Calculated properties

An O atom (neighbours Ga at 1.87 Å (which has 4 O), In at 2.06 Å (4 O), Zn at 2.14 Å (4 O); 2.46 Å from the defect) at an O vacancy (charge +2; the missing O was bonded to 2 Ga and 1 Zn; nearest metals Zn at 1.7 Å, Ga at 2.6 Å, Ga at 2.8 Å, Ga at 3.6 Å and Ga at 3.7 Å) in InGaZnO$_4$ (amorphous, low density, 5.24 g/cm³) was studied in LAK with a full core hole on r²SCAN geometries (remark: such values missed their lab check; a learned potential made the glass; includes a lasting rearrangement of the glass), where its O K-edge XAS onset shift vs. the same atom in the defect-free structure equals 0.04 eV and its O K-edge XAS centroid shift vs. the same atom in the defect-free structure equals -0.54 eV.